First-principles data

NpNbO<sub>4</sub> (#15) | r²SCAN | shear modulus μ: 58 GPa | Young's modulus (Y): 152 GPa
CuNbF<sub>6</sub> (#148) | r²SCAN+rVV10 | shear modulus μ: 15 GPa | Young's modulus (Y): 38 GPa
VMn<sub>2</sub>NiP<sub>2</sub> (#26) | r²SCAN | shear modulus μ: 90 GPa | Young's modulus (Y): 215 GPa
Eu<sub>2</sub>OsH<sub>6</sub> (#225) | r²SCAN | shear modulus μ: 32 GPa | Young's modulus (Y): 82 GPa